[r2SCAN+U] NbFeMn₂O₆ [No. 146], at 300 K: lattice thermal conductivity within one 100 nm grain (a) = 3.7 W/(m K), lattice thermal conductivity within one 100 nm grain (b) = 3.7 W/(m K), lattice thermal conductivity within one 100 nm grain (c) = 3.2 W/(m K)
[r2SCAN+U] TiYO₃ [No. 9], at 600 K: lattice thermal conductivity within one 100 nm grain (a) = 2.1 W/(m K), lattice thermal conductivity within one 100 nm grain (b) = 2.0 W/(m K), lattice thermal conductivity within one 100 nm grain (c) = 2.9 W/(m K)